Formula  Space group  Theory  Result
Sc2FeCuO5  P-6m2, #187  r2SCAN+U  density 4.44 g/cm³; energy above competing phases 24 meV/atom
Tl2MoO6  C2/c  r²SCAN  density 8.46 g/cm³; energy above competing phases 16 meV/atom; cohesive energy 4.33 eV/atom